Computed values

With BEEF-vdW on rev-vdW-DF2 geometries, we obtain for an ordered monolayer of the thiol C11H25NS (R-SH → RS* + ½ H2, R = 11-aminoundecyl) on pristine (111) facet of Al (Γ = 3.63 molecules nm⁻², 1/cell) (remark: not checked against measurements) a work function Φ of the uncoated substrate of 4.28 eV.